DFT results

| Compound | Symmetry | System | Theory | Remark | Surface energy [J/m²] | experiment |
|---|---|---|---|---|---|---|
| Ru2PtNi2Al5 | P4/mmm | (110) surface, 6.4 Å film | r2SCAN+rVV10 | doubtful: it includes the strain energy of another functional's geometry | 2.08 | - |
| (001) rock-salt MgO surface | - | slab thickness = 8.4 Å | PET-OMat-S+D3(BJ) (machine-learned potential) | - | 1.37 | surface energy 1.2 J/m² (rock-salt, (001) face) |
| NbPdSi | Pnma | (001) surface, 7.5 Å film | DFT-PBE | - | 2.20 | - |
| (101) gamma-CuTi surface | P4/nmm, no. 129 | slab thickness = 13.8 Å | EAM (force field) | - | 1.65 | - |
| (11-20) hexagonal potassium niobium sulfide KNbS2 surface | P63/mmc, no. 194 | slab thickness = 8.5 Å | MACE-MPA-0 (machine-learned potential) | - | 0.69 | - |
| (0001) corundum-type In2O3 surface | - | slab thickness = 12.1 Å | DFT (LDA) | - | 1.47 | - |
| (100) monoclinic Co-Al compound Co2Al5 surface | C2/m, no. 12 | slab thickness = 4.2 Å | optB88-vdW | doubtful: it includes the strain energy of another functional's geometry | 1.71 | - |
| (001) monoclinic lutetium tantalum oxide LuTaO4 surface | P2/c, no. 13 | slab thickness = 10.5 Å | MACE-MPA-0 (machine-learned potential) | - | 1.29 | - |